With DD-PBE0 on HSE06 geometries, we obtain for the nitrogen–silicon complex (N_i–Si_Ga) in wurtzite gallium mononitride [P63mc] (charge +1, spin 1/2, about Cs symmetry, nucleus: Ga with 4 N at 1.91 to 1.94 Å, 2.6 Å from the atom with the most spin) a CQ(⁶⁹Ga) of 33.5 MHz and a local spin population from Voronoi analysis of 0.024 electrons.
With PBEsol on HSE06 geometries, we obtain for the hafnium–calcium complex (Hf_Ga–Ca_Ga) in β-gallia (charge +1, spin 1/2, on the Ga site with 6 O at a mean 2.00 Å and the Ga site with 6 O at a mean 2.00 Å, about C1 symmetry, nucleus: Ga with 6 O at 1.93 to 2.07 Å, 2.07 Å from the atom with the most spin) a CQ(⁶⁹Ga) of 10.1 MHz and a local spin population from Voronoi analysis of -0.004 electrons.